Calculated properties

| Crystal | Space group | System | Method | Remark | Hole eff. mass (directional harmonic avg.) [m_e] |
|---|---|---|---|---|---|
| ilmenite-type magnesium metagermanate | - | - | DFT-PBEsol | - | 1.959 |
| CuAgAl<sub>2</sub>S<sub>2</sub>Te<sub>2</sub> | C2, monoclinic | P1 configuration, 50% heteroatomic pairs | OFR2 | doubtful | 0.593 |
| RbPbBr3 | Pnma | - | DFT-r2SCAN | - | 1.510 |
| C<sub>4</sub>H<sub>10</sub>N<sub>4</sub>O<sub>2</sub> | P-1, triclinic | pressurized to 2 GPa | DFT (LDA) | doubtful: the cell may not be fully relaxed | 6.366 |